Simulation summary

Task: estimate the HISS+SOC result for the (10-10) facet of calcium iridium aluminum silicide Ca3IrAl3Si2 in P-62m, no. 189 (11.8 Å slab).
Answer: calculated band gap 0.00 eV